First-principles data

| Crystal | Symmetry | System | Theory | Theoretical energy gap between occupied and unoccupied states [eV] |
|---|---|---|---|---|
| 3R graphite (carbon) | - | - | rVV10 | 0.020 |
| In2AsSb | P3m1 | neutral Sb-on-As antisite, 36-atom cell | DFT (LDA) | 0.000 |
| rhombohedral Co4GeSi3 | R3 | - | LAK | 0.000 |
| trigonal SiGe | P-3m1 | germanium-site lead (Pb_{Ge}) (site 2 of 3), 4.17% Pb-doped | GFN1-xTB (tight binding) | 0.072 |